Computed values

DFT-r2SCAN gives GaRuNiHf (F-43m, cubic) a K0 of 189 GPa.